DFT results

## Al(CH3) adsorbed on Al/Cu-terminated θ-CuAl2 (101) slab
rev-vdW-DF2 results
shortest Al–Cu bond length between adsorbate and surface: 2.52 Å
shortest Al(adsorbate)–Al(surface) bond length: 2.77 Å
adsorbate Al–C bond length: 1.98 Å
adsorbate C–H bond length: 1.10 Å